First-principles data

Formula & Symmetry & System & Method & Calculated lowest direct band-gap energy E$_{dir}$ [eV] \\
\hline
boron monoselenide & No. 164 & in the unit cell of BS & HSE06+D3(BJ) & 4.336 \\